Calculated properties

Calculations on the (10-10) surface of Al5Si (space group P-62m, hexagonal) (16.9 Å film) with GGA-PBEsol yield a work function of 4.12 eV.